Calculated properties

* NH₂ on chlorine-treated α-Al₂O₃(0001) with 5.1/nm² terminal Cl and 5.1/nm² bridging OH, intact molecule, surface coverage 0.73 nm^-2: RPBE-D3//r²SCAN+rVV10 (remark: not checked against measurements; at best metastable, as a reacted form is lower in r2SCAN+rVV10) adsorption energy (negative if bound) -1.20 eV
* AlCl₂I adsorbed on Al/Cu-terminated θ-CuAl₂(101): optB88-vdW//rev-vdW-DF2 (remark: the same calculation in rev-vdW-DF2 missed its lab check) adsorption energy E_ads (negative = bound) -1.73 eV, ΔE_form (ref. Al(s), HCl(g), HI(g), H₂(g)) -4.89 eV
* SiH₂Cl₂ on the clean WC(0001) surface, W-terminated, intact molecule, surface coverage 1.14 nm^-2: r²SCAN+rVV10 (remark: this method missed its lab check; at best metastable, as a reacted form is lower in r2SCAN+rVV10) adsorption energy (negative if bound) -2.99 eV
* I_ad on the Si-terminated NiSi₂(111) slab already carrying 8.7 Cl adatoms per nm², surface cell area 1.15 nm²: r²SCAN+rVV10//rev-vdW-DF2 (remark: the same calculation in rev-vdW-DF2 missed its lab check on clean surfaces; the surface itself rearranges; the layer rearranges into a higher form than its reference, and a lower one may exist) adsorption energy E_ads (negative = bound) -1.17 eV, weakening of adsorption relative to the clean surface (positive if weaker) 1.42 eV
* HCOOH on the Ru(10-15) surface at a 2,3-dimethyl-1,3-butadiene precoverage of 1.2 molecules nm⁻², 1.69 nm² cell, dmbd: 2,3-dimethylbutadiene: optB88-vdW//rev-vdW-DF2 (remark: the same calculation in rev-vdW-DF2 missed its lab check on clean surfaces; an adsorbed state may be short-lived) adsorption energy E_ads (negative = bound) -1.33 eV
* EtOH adsorbed on fluorinated bixbyite In2O3(111), with 10.1 F per nm², intact molecule, surface coverage 0.56 nm^-2: ωB97M-V//r²SCAN+rVV10 (remark: not checked against measurements; one of several forms of this termination; a bond of the surface opens) adsorption energy (negative if bound) -1.58 eV
* N₂O adsorbed on an α-cristobalite SiO₂(101) slab carrying 4.9 F per nm², intact molecule, surface coverage 0.61 nm^-2: RPBE-D3//r²SCAN+rVV10 (remark: not checked against measurements) adsorption energy (negative if bound) -0.18 eV
* CH₂CCH₂ adsorbed on the Al-terminated NiAl(100) surface: r²SCAN+rVV10//rev-vdW-DF2 (remark: the same calculation in rev-vdW-DF2 missed its lab check) adsorption energy E_ads (negative = bound) -3.07 eV, formation energy w.r.t. CH₄(g) + H₂(g) 2.13 eV
* NO adsorbed on chlorinated rutile TiO2(110), with 2.6 terminal Cl and 2.6 bridging Cl per nm², coverage 0.87 per nm², intact: RPBE-D3//r²SCAN+rVV10 (remark: not checked against measurements; depends on the slab's thickness) adsorption energy (negative if bound) -0.34 eV
* MoOCl₃ on the (110) surface of molybdenum precovered with 10.7 hydrogen atoms per nm², surface cell area 1.12 nm²: RPBE//rev-vdW-DF2 (remark: the same calculation in rev-vdW-DF2 missed its lab check on clean surfaces; it may split as it lands) adsorption energy E_ads (negative = bound) -2.03 eV
* H2 adsorbed on Al/Sc-terminated Al3Sc(111) precovered with 4.3 N(CH3)2 per nm², 1.16 nm² cell: r²SCAN+rVV10//rev-vdW-DF2 (remark: the same calculation in rev-vdW-DF2 missed its lab check on clean surfaces) adsorption energy E_ads (negative = bound) -0.34 eV
* CH₃ on the Al-terminated RuAl(100) surface with a precoverage of 3.1 Cp per nm², surface cell area 1.61 nm²: RPBE//rev-vdW-DF2 (remark: the same calculation in rev-vdW-DF2 missed its lab check on clean surfaces) adsorption energy E_ads (negative = bound) -1.24 eV
* CH₃* on Rh(100): r²SCAN+rVV10//rev-vdW-DF2 (remark: the same calculation in rev-vdW-DF2 missed its lab check) adsorption energy E_ads (negative = bound) -2.20 eV, formation energy w.r.t. CH₄(g) + H₂(g) 0.15 eV
* ZrCl₄ adsorbed on zinc-blende ZnS(110), with one H₂S for each top Zn, a third of them split into SH and H, intact molecule, surface coverage 0.82 nm^-2: RPBE-D3//r²SCAN+rVV10 (remark: not checked against measurements; at best metastable, as a reacted form is lower in r2SCAN+rVV10) adsorption energy (negative if bound) -0.75 eV
* atomic I adsorbed on Si-terminated MnP-type RhSi(011) (axes b < a < c) precovered with 12.6 Si per nm², surface cell area 1.58 nm²: r²SCAN+rVV10//rev-vdW-DF2 (remark: the same calculation in rev-vdW-DF2 missed its lab check on clean surfaces; the search may have missed a lower arrangement of the layer) adsorption energy E_ads (negative = bound) -2.66 eV, weakening of adsorption relative to the clean surface (positive if weaker) -0.06 eV
* SiH3CH3 adsorbed on Ru/Si-terminated CsCl-type RuSi(110) precovered with 3.1 PF3 per nm², surface cell area 0.97 nm²: optB88-vdW//rev-vdW-DF2 (remark: the same calculation in rev-vdW-DF2 missed its lab check on clean surfaces; it may split as it lands) adsorption energy E_ads (negative = bound) -1.20 eV, weakening of adsorption relative to the clean surface (positive if weaker) 0.26 eV
* H₂ adsorbed on the H-precovered (9.6 nm⁻²), Si-terminated (112) surface of tetragonal WSi₂, surface cell area 1.24 nm²: RPBE//rev-vdW-DF2 (remark: the same calculation in rev-vdW-DF2 missed its lab check on clean surfaces) adsorption energy E_ads (negative = bound) 0.03 eV, weakening of adsorption relative to the clean surface (positive if weaker) 0.01 eV
* IrF₆ on the (211) surface of iridium precovered with 7.3 oxygen atoms per nm², surface cell area 1.09 nm²: optB88-vdW//rev-vdW-DF2 (remark: the same calculation in rev-vdW-DF2 missed its lab check on clean surfaces; the layer rearranges into a higher form than its reference, and a lower one may exist) adsorption energy E_ads (negative = bound) -1.75 eV
* SiH₂I₂ adsorbed on Ni/Si-terminated NiSi(111) precovered with 0.6 iPr-dad per nm², 1.54 nm² cell, iPr-dad: 1,4-diisopropyl-1,4-diazabutadiene: r²SCAN+rVV10//rev-vdW-DF2 (remark: the same calculation in rev-vdW-DF2 missed its lab check on clean surfaces; an adsorbed state may be short-lived) adsorption energy E_ads (negative = bound) -2.21 eV
* SiH2I2 adsorbed on hydroxylated β-Ga2O3(010), with 5.8 terminal OH and 5.8 bridging OH per nm², coverage 0.73 per nm², intact: RPBE-D3//r²SCAN+rVV10 (remark: not checked against measurements; at best metastable, as a reacted form is lower in r2SCAN+rVV10) adsorption energy (negative if bound) -0.59 eV
* trisilylamine adsorbed on aminated monoclinic HfO2(001), with 3.8 bridging NH2 and 3.8 bridging OH per nm², intact molecule, surface coverage 0.95 nm^-2: rev-vdW-DF2//r²SCAN+rVV10 (remark: not checked against measurements; the surface is metastable, as it has a lower form) adsorption energy (negative if bound) -0.44 eV
* NH₃ adsorbate on D0₂₃-type ZrAl₃(110), Al termination: RPBE//rev-vdW-DF2 (remark: the same calculation in rev-vdW-DF2 missed its lab check) adsorption energy E_ads (negative = bound) -0.61 eV
* TiCl₄ on CH₃-covered C54 TiSi₂(111) (Si-terminated, initially 8.8 CH₃/nm²), surface cell area 1.36 nm²: rev-vdW-DF2 (remark: this method missed its lab check on clean surfaces; the surface itself rearranges; an adsorbed state may be short-lived; may include a further rebuilding of the surface) adsorption energy E_ads (negative = bound) -0.52 eV
* Co(iPr-dad)2 adsorbed on Co/Si-terminated CoSi(100) precovered with 0.6 iPr-dad per nm², 1.56 nm² cell, iPr-dad: 1,4-diisopropyl-1,4-diazabutadiene: RPBE//rev-vdW-DF2 (remark: the same calculation in rev-vdW-DF2 missed its lab check on clean surfaces) adsorption energy E_ads (negative = bound) 1.09 eV, weakening of adsorption relative to the clean surface (positive if weaker) 0.34 eV
* SiHMe3 adsorbed on bare GaAs(110), intact molecule, surface coverage 0.74 nm^-2: HSE06-D3//r²SCAN+rVV10 (remark: the same calculation in r2SCAN+rVV10 missed its lab check) adsorption energy (negative if bound) -0.84 eV
* CpZr(NMe₂)₃ on bare Cu(100), intact molecule, surface coverage 0.99 nm^-2: r²SCAN+rVV10 (remark: this method missed its lab check) adsorption energy (negative if bound) -1.90 eV
* CF₂/monoclinic ZrO₂(001) adsorption system, bare surface, intact molecule, surface coverage 0.93 nm^-2: RPBE-D3//r²SCAN+rVV10 (remark: not checked against measurements; the surface is metastable, as it has a lower form; at best metastable, as a reacted form is lower in r2SCAN+rVV10; a bond of the surface opens) adsorption energy (negative if bound) -0.54 eV
* HF adsorbate on Si-terminated TaSi₂(10-12) bearing 19.6 F atoms nm⁻², surface cell area 1.53 nm²: optB88-vdW//rev-vdW-DF2 (remark: the same calculation in rev-vdW-DF2 missed its lab check on clean surfaces; the surface itself rearranges; the layer rearranges into a lower form than its reference; the layer has a lower arrangement that the search missed; may include a further rebuilding of the surface) adsorption energy E_ads (negative = bound) -0.63 eV
* SiH₂Cl₂ on β-Si₃N₄(0001) with 6.0 Si-H and 6.0 NH per nm², intact molecule, surface coverage 0.67 nm^-2: rev-vdW-DF2//r²SCAN+rVV10 (remark: not checked against measurements) adsorption energy (negative if bound) -0.37 eV
* OH/F-covered AlN(0001), 3 F per 4 top Al, intact molecule, surface coverage 1.00 nm^-2: HSE06-D3//r²SCAN+rVV10 (remark: not checked against measurements; the slab has an unscreened polarization field; a bond of the surface opens) adsorption energy (negative if bound) -2.25 eV
* AlCl adsorbed on (110)-oriented, Al/Rh-terminated RhAl after prior adsorption of 5.9 Cl atoms per nm², surface cell area 1.01 nm²: optB88-vdW//rev-vdW-DF2 (remark: the same calculation in rev-vdW-DF2 missed its lab check on clean surfaces; an adsorbed state may be short-lived) adsorption energy E_ads (negative = bound) -2.41 eV, weakening of adsorption relative to the clean surface (positive if weaker) 0.55 eV
* CH₃ adsorbate on Al-terminated Al₃Ta(110) bearing 7.2 Br atoms nm⁻², surface cell area 1.4 nm²: RPBE//rev-vdW-DF2 (remark: the same calculation in rev-vdW-DF2 missed its lab check on clean surfaces; the surface itself rearranges; the layer rearranges into a lower form than its reference; may include a further rebuilding of the surface) adsorption energy E_ads (negative = bound) -1.16 eV, weakening of adsorption relative to the clean surface (positive if weaker) 0.63 eV